the As1 Na2 Rb1 (011) surface in Pmmn, #59 was studied in RPBE (remark: relaxed again to a c axis 7% longer than its try's), where its adsorption energy of C by RPBE equals 4.57 eV.
Within RPBE, the austenitic Ni2MnGa (110) surface is found to have an adsorption energy of C by RPBE of 1.82 eV, an adsorption energy of O by RPBE of -0.20 eV and an adsorption energy of C less that of O by RPBE of 2.02 eV.
The (110) surface of CoNi2B in Pnma (slab: large) was studied in RPBE, where its adsorption energy of C by RPBE equals 1.50 eV, its adsorption energy of O by RPBE equals -0.72 eV and its adsorption energy of C less that of O by RPBE equals 2.22 eV.
Within RPBE, the (010) surface of BaSrRh4As4 in Cmmm is found to have an adsorption energy of C by RPBE of 3.52 eV, an adsorption energy of CH3 by RPBE of 0.49 eV and an adsorption energy of C less that of CH3 by RPBE of 3.03 eV.
Within RPBE, the (010) surface of TmRhGe in Pnma is found to have an adsorption energy of C by RPBE of 2.11 eV.
Within RPBE, the Ga1 Nb1 Sb1 (100) surface in P4/nmm, #129 is found to have an adsorption energy of C by RPBE of 0.95 eV.
The (10-10) surface of ZrN in P63/mmc was studied in RPBE, where its adsorption energy of C by RPBE equals 3.33 eV.
Within RPBE, AlB2-type MgB2 in P6/mmm, #191 (remark: +1.44 eV and +1.81 eV on other faces) is found to have an adsorption energy of C by RPBE of 3.00 eV.